| Formula | Symmetry | Method | Volume [Å^3/atom] |
|---|---|---|---|
| YSc3AlN5 | Cm | PET-OMat-S (machine-learned potential) | 12 |
| AsIn3PSb | Cmc21, orthorhombic | PET-OMat-S (machine-learned potential) | 26 |